Computed values

At the r²SCAN level, the titanium zirconium molybdenum silicide Ti₂ZrMoSi₄ (Pm) (remark: doubtful: it includes the strain energy of another functional's geometry) shows an energy of formation of -0.7 eV per atom. At the SevenNet-0 (machine-learned potential) level, Al5P2As3 (R3m) shows an energy of formation of -0.6 eV per atom. At the PBEsol level, the hafnium tantalum molybdenum carbide HfTaMoC₃ (P3̄m1) (P3̄m1 atomic arrangement with 33% mixed pairs) shows an energy of formation of -0.6 eV per atom. According to PET-OMat-S (machine-learned potential), the lithium chromium telluride Li₂CrTe₂ (P4̄m2) has an energy of formation of -0.5 eV per atom. According to SevenNet-0 (machine-learned potential), a 2D sheet of GeInSbTe₄ has an energy of formation of -0.2 eV per atom. At the PBE level, the calcium mercury germanide Ca₂Hg₃Ge (R3̄m) shows an energy of formation of -0.3 eV per atom. According to r²SCAN, Al4Sb3As (P-43m) has an energy of formation of -0.3 eV per atom. According to optB88-vdW, In₃Al₃As₂Sb₄ (Cm) (remark: doubtful: it includes the strain energy of another functional's geometry) has an energy of formation of -0.2 eV per atom.